With DFT (r2SCAN), we obtain for the (10-10) surface of ScMgIn (space group P-62m) a surface energy of 1.14 J/m2.
With DFT (r2SCAN), we obtain for the (0001) surface of hexagonal FeGe (space group P6/mmm) a workfunction of 5.05 eV.